{"compound": "rhombohedral O12WY6", "space_group": "R-3", "method": "DD-RSH-CAM with spin-orbit coupling", "theoretical energy by which the lowest direct gap exceeds the band gap with the DD-RSH-CAM functional [eV]": 0.07}